DFT results

HSE06 on r2SCAN+rVV10 geometries predicts that Ruddlesden-Popper Sr3Zr2O7 (stress-free) (remark: not checked against measurements) has an energy relative to 2 perovskite SrZrO3 + 1 rock-salt SrO of 48.8 meV per formula unit.